Computed values

Formula & Space group & Theory & Result \\
\hline
Ga3AlSb4 & P-43m, No. 215 & DFT (r2SCAN) & Al rms vibrational amplitude per axis at 0 K 5.4 pm; Al rms vibrational amplitude per axis at 300 K 10.3 pm; Ga rms vibrational amplitude per axis at 0 K 4.5 pm; Ga rms vibrational amplitude per axis at 300 K 10.4 pm; Sb rms vibrational amplitude per axis at 0 K 3.8 pm; Sb rms vibrational amplitude per axis at 300 K 9.6 pm \\
Ba3Te2Se & P-3m1, No. 164 & DFT (r2SCAN) & Se rms vibrational amplitude per axis at 0 K 4.8 pm; Se rms vibrational amplitude per axis at 300 K 11.4 pm; Te rms vibrational amplitude per axis at 0 K 4.2 pm; Te rms vibrational amplitude per axis at 300 K 11.3 pm; Ba rms vibrational amplitude per axis at 0 K 4.1 pm; Ba rms vibrational amplitude per axis at 300 K 11.2 pm \\
wurtz-kesterite Ag2ZnSiS4 & - & DFT (r2SCAN) & Si rms vibrational amplitude per axis at 0 K 4.8 pm; Si rms vibrational amplitude per axis at 300 K 9.3 pm; S rms vibrational amplitude per axis at 0 K 5.2 pm; S rms vibrational amplitude per axis at 300 K 11.1 pm; Zn rms vibrational amplitude per axis at 0 K 5.0 pm; Zn rms vibrational amplitude per axis at 300 K 11.8 pm \\
MgInAlF6 & P312, No. 149 & DFT (r2SCAN) & In rms vibrational amplitude per axis at 0 K 5.6 pm; In rms vibrational amplitude per axis at 300 K 17.8 pm \\
Sr6GaN5 & P63/mcm, No. 193 & DFT (r2SCAN) & N rms vibrational amplitude per axis at 0 K 6.5 pm; N rms vibrational amplitude per axis at 300 K 10.4 pm; Ga rms vibrational amplitude per axis at 0 K 3.9 pm; Ga rms vibrational amplitude per axis at 300 K 7.8 pm; Sr rms vibrational amplitude per axis at 0 K 4.2 pm; Sr rms vibrational amplitude per axis at 300 K 9.5 pm \\
wurtzite-stannite Cu2HgGeS4 & Pmn21 & DFT (r2SCAN) & Hg rms vibrational amplitude per axis at 0 K 4.3 pm; Hg rms vibrational amplitude per axis at 300 K 14.1 pm \\
majindeite (Mg2Mo3O8) & - & DFT (r2SCAN) & O rms vibrational amplitude per axis at 0 K 5.1 pm; O rms vibrational amplitude per axis at 300 K 6.8 pm; Mg rms vibrational amplitude per axis at 0 K 4.8 pm; Mg rms vibrational amplitude per axis at 300 K 6.8 pm; Mo rms vibrational amplitude per axis at 0 K 2.9 pm; Mo rms vibrational amplitude per axis at 300 K 5.2 pm \\
Zn4SeS3 & P-43m, No. 215 & DFT (r2SCAN) & S rms vibrational amplitude per axis at 0 K 4.9 pm; S rms vibrational amplitude per axis at 300 K 8.9 pm; Zn rms vibrational amplitude per axis at 0 K 4.7 pm; Zn rms vibrational amplitude per axis at 300 K 10.2 pm; Se rms vibrational amplitude per axis at 0 K 4.1 pm; Se rms vibrational amplitude per axis at 300 K 8.9 pm \\